{"compound": "Pt₃Ag", "space_group": "I4/mmm, tetragonal", "system": "Pb on the Ag site (Pb_{Ag}), doped with 20% lead", "method": "r2SCAN meta-GGA", "mean density of states in a window of roughly ±0.4 eV centred on EF [states/eV per atom]": 1.024}